rVV10 predicts that triclinic Cd5HgS6 [P1] has a Cd–neighbour distance averaged over the 2 closest atoms of 2.553 Å.